Computed values

RPBE//r2SCAN+rVV10 gives the etch step (*O)SiF3 + FNO(g) → *ONO + SiF4(g) (FNO breaking the last Si-O back bond; once the site has reacted with 1 HF) on α-quartz SiO₂(0001) with a surface F density of 9.7 nm⁻² (1.44 nm² slab model) (remark: r2SCAN+rVV10 missed its lab check on barriers; a lower path may exist) an activation barrier relative to the adsorbed reactants of 1.76 eV, a saddle-point energy relative to the separated-reactant asymptote of 1.85 eV, an activation energy of the reverse reaction starting from the adsorbed products of 1.74 eV and an overall activation barrier including desorption (largest uphill energy difference from any state to a later one) of 1.85 eV. r2SCAN+rVV10//rev-vdW-DF2 predicts that CH₃F on Ni-terminated δ-Ni₂Si(100), indexed with b < a < c (remark: the same calculation in rev-vdW-DF2 missed its lab check) has an adsorption energy (negative values indicate binding) of -0.50 eV and an E_f [CH₄(g)/HF(g)/H₂(g) reference] of 0.70 eV. DFT (r2SCAN) gives an Al atom dissolved interstitially in amorphous Na₂Si₂O₅ (mean over the most stable site of each cell) (remark: not checked against measurements; a learned potential made the glass; charge or spin leaves the guest in some cells) a donor level (1+/0) above Ev of 3.86 eV. r2SCAN ΔSCF on r2SCAN+rVV10 geometries predicts that a surface Hf atom (bonded to 6 O, and to C of the adsorbate; 1.5 Å below the adsorbate-free surface's top heavy atom) beside intact adsorbed 1,3-dimethylimidazol-2-ylidene on surface-hydroxylated m-HfO₂(1̄11) (2.3 OH_t and 2.3 OH_br per nm²) (adsorbed at an areal density of 0.76/nm²) (remark: its lab check passed, but had no case like this; less sure for a transition metal in a compound) has a Hf 4f7/2 BE shift from the substrate signal of 0.10 eV, an initial-state term of ΔEB(Hf 4f7/2) relative to the substrate line of 0.07 eV and a Hf 4f7/2 XPS shift due to final-state effects, measured from the substrate's own peak of 0.03 eV. r2SCAN with half a core hole predicts that an O atom (neighbours In at 2.10 Å (which has 5 O), In at 2.15 Å (6 O), In at 2.19 Å (5 O), In at 2.32 Å (6 O)) in amorphous In-Ga-Zn oxide (In:Ga:Zn = 10:1:1) (defect-free, quenched sample 2, 1 eV broadening, energy scale calibrated to ZnO's measured peak) (remark: not checked against measurements; a learned potential made the glass) has a peak absorption cross section at the oxygen K edge (1st peak out of 2) of 1.33 Mb and an O K-edge absorption cross section at the 2nd of 2 peaks of 0.77 Mb. transition-state theory on r2SCAN+rVV10 gives the reaction O-H* + MoCl5 → O-MoCl4* + HCl at a full inhibitor layer of trimethoxy(propyl)silane (bound by Si(nPr)(OMe)3 + H* → SiC5H13O2* + CH4O; 2.3 per nm²) on hydroxylated monoclinic ZrO2(-111), with 4.5 bridging OH per nm² (1.33 nm² cell, gas at 10 Pa) (remark: not checked against measurements; a higher saddle may lie on the way; a product has no bond to the surface, and might desorb; a surface atom is drawn up, over an unknown barrier; from a constrained structure, not a true saddle; other bonds change too; with estimated vibrations) a base-10 logarithm of the per-site net rate in s⁻¹ at 250 °C, assuming no competing reactions of -23.8, a base-10 logarithm of the per-site net rate in s⁻¹ at 400 °C, assuming no competing reactions of -18.6 and a base-10 logarithm of the per-site net rate in s⁻¹ at 550 °C, assuming no competing reactions of -15.2. r2SCAN+rVV10 gives the reaction ZnEt* → Zn* + Et* (further dissociation; following ZnEt2 → ZnEt* + Et*; the grafted Zn is bonded to three Ir of the surface) on uncovered Ir(111) surface (lateral cell area of 1.02 nm²) a d(Zn–C) at the TS (bond cleaved) of 2.60 Å and a lower bound on the size of the imaginary frequency along the reaction coordinate at the TS of 53 1/cm. DFT (r2SCAN) gives the N vacancy at the threading screw (c-type) dislocation in GaN in P63mc (Burgers vector [0001], line along [0001], lowest core structure found, one defect per 10.4 Å of line) (remark: not checked against measurements) a core-site defect level (+1/0) above bulk Ev of 1.53 eV and a core-site defect level (0/-1) above bulk Ev of 1.70 eV. DFT-PBEsol predicts that PdBi in P21/c (r2SCAN structure, axes a < c < b) has a ρλ (constant λ, from direction-averaged σ) of 14.7 ×10⁻¹⁶ Ω m². HSE06 (partly with r2SCAN force constants) + T-matrix and Boltzmann transport predicts that a manganese atom occupying an aluminum lattice site (MnAl) in corundum (aluminium oxide) (within the relaxation time approximation at 300 K, 1 × 10^20 defects per cm^3, each with charge +1 and 3 unpaired electrons, no scattering by free carriers) (remark: the same calculation in r2SCAN missed its lab check on dopants that give free carriers; the defect's scattering is probably a little low; leaves out scattering by the defect's spin or reorientation) has an upper cutoff frequency for 50% of the cumulative phonon thermal conductivity of 4.6 THz and a phonon mean-free-path threshold below which 50% of heat conduction occurs of 54 nm. r2SCAN-D4//ωB97X-D3(BJ) gives the gas-phase dissociative electron attachment e⁻ + ZrCl2(NEt2) → ZrCl(NEt2) + Cl⁻ (remark: not checked against measurements; a ground state's spin is unsure) a 0 K thermochemical threshold energy of 1.81 eV. detailed balance with unit sticking on r2SCAN+rVV10//rev-vdW-DF2 gives cyclo-CH₂CH₂CH₂CH₂CH₂_ads at the Rh(111) surface (remark: the same calculation in rev-vdW-DF2 missed its lab check on binding energies; the slab's lower magnetic state isn't used) a log₁₀ of the desorption rate coefficient in s⁻¹ at 200 °C of 7.4, a log₁₀ of the desorption rate coefficient in s⁻¹ at 300 °C of 8.9 and a log₁₀ of the desorption rate coefficient in s⁻¹ at 400 °C of 9.9.